Calculations on Si: the Si(001) surface with 2 Sn and 2 H added, structure 74e291 with PBEsol yield an energy relative to the initial configuration of -2.81 eV.
Calculations on the Hf1 Zr2 (20-1) surface (space group No. 12) with r²SCAN yield a work function of 4.3 eV.
Calculations on C2 Ni1 U2 (space group No. 139) with r²SCAN yield a maximum magnetic moment on an individual atom of 1.09 μ_B, a spontaneous magnetization of 0.00 T, a magnitude of the spin polarization at the Fermi level of 0.0 % and an energy gain of the FM state over the most stable alternative spin configuration of -21 meV per magnetic atom.
Calculations on α-PtO2 (space group No. 164) with r2SCAN+rVV10 yield a magnetic moment per atom of 0.0 μB/atom.
With r²SCAN, we obtain for CuNbF6 (space group P312) an area-weighted mean surface energy from the Wulff construction of 0.20 J/m2, a percentage area of the main crystallographic form in the equilibrium habit of 34 %, a flatness of the Wulff polyhedron of 1, a crystal elongation from the Wulff construction of 1.09, a sphericity Ψ of the equilibrium particle shape of 0.95 and a formation energy ΔEf for a 5 nm crystallite of -2.796 eV per atom.
With r2SCAN+rVV10, we obtain for Mg1 Mo3 S4 (space group No. 2) a volume of 18 Å3/atom.
With r²SCAN, we obtain for In1 O8 Sb1 Zr2 (space group No. 12) a volume of 13 Å3/atom.
Calculations on ZnBeS2 (space group Pmc21) with r²SCAN yield an electronic dielectric permittivity εel (r2SCAN meta-GGA) of 5.20.
With HSE06+D3, we obtain for Bi1 Cl3 (space group No. 147) a calculated minimum vertical gap between the valence and conduction bands of 4.90 eV and a ρ of 5.00 g/cm3. As measured, Bi1 Cl3 (Pna21) has a density of 4.75 g/cm³ (given as specific gravity).
With r²SCAN, we obtain for La1 Pb1 Sb1 Th1 (space group No. 160) a formation enthalpy of -1.0 eV per atom.
With PBEsol, we obtain for InP: InP with 1 Be, 1 Mg and 2 H added, and 2 In removed, structure fbc613 an energy relative to the initial configuration of 0.09 eV.
Calculations on the Ac1 Ge2 Ru1 (010) surface (space group No. 63) with RPBE yield a RPBE ΔE_ads(*H) of -0.23 eV, a ΔE_ads(CO) at the RPBE level of -0.42 eV and an E_ads(H) − E_ads(CO) (RPBE) of 0.19 eV.